First-principles data

When MoTe2/MoS2 bilayer is calculated with r2SCAN+rVV10, the interface binding energy is 17.5 meV/Å², the vdW gap width is 3.63 angstrom and the interface dipole barrier is -0.109 eV. When MoTeS on PtSeTe is calculated with r2SCAN+rVV10 (remark: unreliable, as it has next to no gap), the interface binding energy is 16.7 meV/Å², the vdW gap width is 3.49 angstrom and the interface dipole barrier is 0.259 eV. When In2Se3-tet/ZrSSe bilayer is calculated with r2SCAN+rVV10, the interface binding energy is 13.1 meV/Å², the vdW gap width is 3.45 angstrom and the interface dipole barrier is -0.116 eV. When MoTeSe/WSeS bilayer is calculated with r2SCAN+rVV10, the interface binding energy is 17.5 meV/Å², the vdW gap width is 3.44 angstrom and the interface dipole barrier is -0.00794 eV. When SnS/arsenene bilayer is calculated with r2SCAN+rVV10, the interface binding energy is 17.7 meV/Å², the vdW gap width is 3.37 angstrom and the interface dipole barrier is -0.0574 eV. When ZnPS3/MoO3 bilayer is calculated with r2SCAN+rVV10 (remark: unreliable, as it has next to no gap), the interface binding energy is 9.47 meV/Å², the vdW gap width is 3.05 angstrom and the interface dipole barrier is -0.337 eV. When SiH/PtTeSe bilayer is calculated with r2SCAN+rVV10, the interface binding energy is 8.81 meV/Å², the vdW gap width is 2.71 angstrom and the interface dipole barrier is -0.0810 eV. When HfSeS on WSSe is calculated with r2SCAN+rVV10, the interface binding energy is 15.6 meV/Å², the vdW gap width is 3.51 angstrom and the interface dipole barrier is 0.0518 eV. We ran r2SCAN+rVV10 on BiI3/Sb2Te3 bilayer and found that its interface binding energy is 11.1 meV/Å², its vdW gap width is 3.71 angstrom and its interface dipole barrier is -0.0120 eV. When ZnPS3/SnS2 bilayer is calculated with r2SCAN+rVV10, the interface binding energy is 13.0 meV/Å², the vdW gap width is 3.44 angstrom and the interface dipole barrier is -0.00349 eV. We ran r2SCAN+rVV10 on PtS2/WS2 bilayer and found that its interface binding energy is 16.2 meV/Å², its vdW gap width is 3.41 angstrom and its interface dipole barrier is 0.0348 eV. We ran r2SCAN+rVV10 on BiTeCl/WSe2 bilayer (remark: unreliable, as it has next to no gap) and found that its interface binding energy is 12.4 meV/Å², its vdW gap width is 3.40 angstrom and its interface dipole barrier is 0.0524 eV. When ZnPS3 on BiOI is calculated with r2SCAN+rVV10, the interface binding energy is 12.3 meV/Å², the vdW gap width is 3.62 angstrom and the interface dipole barrier is -0.0225 eV. When PtSTe on Mo0.25W0.75S2 is calculated with r2SCAN+rVV10, the interface binding energy is 16.1 meV/Å², the vdW gap width is 3.66 angstrom and the interface dipole barrier is -0.0960 eV. When SiH/HfNBr bilayer is calculated with r2SCAN+rVV10, the interface binding energy is 8.83 meV/Å², the vdW gap width is 2.69 angstrom and the interface dipole barrier is 0.0409 eV. When PtO2 on PbFI is calculated with r2SCAN+rVV10, the interface binding energy is 12.8 meV/Å², the vdW gap width is 3.20 angstrom and the interface dipole barrier is 0.106 eV. We ran r2SCAN+rVV10 on GeI2/MoO3 bilayer (remark: unreliable, as it has next to no gap) and found that its interface binding energy is 9.10 meV/Å², its vdW gap width is 3.16 angstrom and its interface dipole barrier is -1.02 eV. We ran r2SCAN+rVV10 on MoS2 on MoSeTe and found that its interface binding energy is 17.7 meV/Å², its vdW gap width is 3.62 angstrom and its interface dipole barrier is 0.135 eV. When TeO2/GaS bilayer is calculated with r2SCAN+rVV10, the interface binding energy is 13.8 meV/Å², the vdW gap width is 3.13 angstrom and the interface dipole barrier is 0.0142 eV. We ran r2SCAN+rVV10 on PtTeSe/ZrS2 bilayer and found that its interface binding energy is 14.5 meV/Å², its vdW gap width is 3.31 angstrom and its interface dipole barrier is -0.0644 eV. When CdI2/SnSe2 bilayer is calculated with r2SCAN+rVV10, the interface binding energy is 10.6 meV/Å², the vdW gap width is 3.67 angstrom and the interface dipole barrier is -0.0685 eV. We ran r2SCAN+rVV10 on PtSeS/WS2 bilayer and found that its interface binding energy is 16.2 meV/Å², its vdW gap width is 3.40 angstrom and its interface dipole barrier is 0.0705 eV. We ran r2SCAN+rVV10 on PdS2/MoSTe bilayer and found that its interface binding energy is 16.9 meV/Å², its vdW gap width is 3.49 angstrom and its interface dipole barrier is 0.0732 eV. We ran r2SCAN+rVV10 on MoTeS/MoSe2 bilayer and found that its interface binding energy is 17.6 meV/Å², its vdW gap width is 3.42 angstrom and its interface dipole barrier is 0.0907 eV.